{"compound": "glassy Ge₂₀S₃₀Te₃₀Se₂₀", "method": "r2SCAN with HSE06's shift", "remark": "a learned potential made the glass", "refractive index (1550 nm)": 2.894}